According to DFT-LDA, Pb2SeSO6 (Pm) (remark: doubtful: it includes the strain energy of another functional's geometry) has a formation energy from the elements of -1.44 eV/atom. At the DFT (PBE) level, BiSnSbTe4 (C2/m) (remark: doubtful: it includes the strain energy of another functional's geometry) shows a formation energy from the elements of -0.20 eV/atom. At the PET-OMat-S (machine-learned potential) level, ordered NiP0.5As0.5 (P-6m2) shows a formation energy from the elements of -0.33 eV/atom. According to PBE+D3(BJ), ordered W0.5Mo0.5Te2 (Pmn21) has a formation energy from the elements of -0.16 eV/atom. According to DFT (PBE), Pd3PtSi4 (Cmc21) (remark: doubtful: it includes the strain energy of another functional's geometry) has a formation energy from the elements of -0.57 eV/atom. At the DFT (PBEsol) level, Zn4Se2STe (Pm) shows a formation energy from the elements of -0.60 eV/atom. At the DFT (PBEsol) level, ordered CdTe0.375Se0.625 (Cm) shows a formation energy from the elements of -0.47 eV/atom. At the r2SCAN meta-GGA level, ordered Sn0.5Si0.5O2 (P-421m) shows a formation energy from the elements of -2.26 eV/atom. At the DFT-LDA level, ZrMn4Al8 (I4/mmm) (remark: doubtful: it includes the strain energy of another functional's geometry) shows a formation energy from the elements of -0.37 eV/atom. At the DFT (PBEsol) level, Bi4P4TeS5 (P2/m) shows a formation energy from the elements of 0.09 eV/atom. According to r2SCAN meta-GGA, GaAl3Li4O8 (P1) has a formation energy from the elements of -2.83 eV/atom. Measurements on CdO (Fm-3m) find a formation enthalpy of -1.338 eV/atom (monteponite). At the SevenNet-0 (machine-learned potential) level, rock salt cadmium monoxide shows a formation energy from the elements of -1.05 eV/atom. At the DFT (PBEsol) level, hexagonal Pd2Ge (P-62m) shows a formation energy from the elements of -0.58 eV/atom. At the MACE-MPA-0 (machine-learned potential) level, AlCu2Ni (R-3m) shows a formation energy from the elements of -0.01 eV/atom. According to r2SCAN meta-GGA, Zn2GaAlIn2O8 (R3m) has a formation energy from the elements of -2.08 eV/atom. According to DFT (PBE), Al2AsP (P3m1) has a formation energy from the elements of -0.55 eV/atom.